Within r²SCAN, Ca2ZnPN (P21/m) (remark: without LO-TO splitting) is found to have a highest optical phonon frequency at Γ of 627 cm-1.
Within r²SCAN, ScAsO3 (R3m) (remark: without LO-TO splitting) is found to have a highest optical phonon frequency at Γ of 750 cm-1.
InMoO4 (Cmmm) was studied in r²SCAN+U (remark: without LO-TO splitting), where its highest optical phonon frequency at Γ equals 801 cm-1.
Within r²SCAN, cubic Ce3Ni6Si2 (Im-3m, #229) (remark: has imaginary modes; without LO-TO splitting) is found to have a highest optical phonon frequency at Γ of 327 cm-1.